Computed values

MgBe2(PO4)2 (space group P-3c1), (01-12) surface by r2SCAN → ionisation energy 7.77 eV
tetragonal Be4PoSe3 (space group #121), interstitial H by the study of a defect (r2SCAN+rVV10, against HSE06's band edges) → defect formation energy at mid-gap under the most favorable growth conditions 1.90 eV
tetragonal Ba26YO26N (space group #107) by r2SCAN0 → calculated E_g 3.01 eV
tialite (aluminum titanate), (011) surface by r2SCAN → ionisation energy 7.19 eV
orthorhombic ThOs2B2 (space group #70) by r2SCAN → magnetic moment per atom 0.00 Bohr magnetons per atom
orthorhombic CaV3Sb4 (space group #69) by PBEsol → magnetic moment per atom 0.00 Bohr magnetons per atom
K2Sr14Ge3Te9 (space group P2) by r2SCAN+rVV10 → ΔE_f -1.47 eV atom⁻¹
monoclinic Hf4AsN4Te (space group #13) by r2SCAN → G 71 GPa, tensile modulus 184 GPa
pyrochlore Pb2Pr2O7 by r2SCAN (remark: 4f levels left out) → calculated E_g 1.40 eV
YHf2N3 (space group P-3m1) by PBEsol → E_surf for the lowest-energy termination of the most easily formed face 1.56 J m⁻², work function of the most stable termination of the lowest-energy surface 2.04 eV
ThCu4Zn (space group F-43m), (111) surface by r2SCAN → γ_surf 1.56 J m⁻²
orthorhombic SrPb2Bi (space group #63), (021) surface by r2SCAN+rVV10 (remark: perhaps lowered by a distortion) → γ_surf 0.47 J m⁻²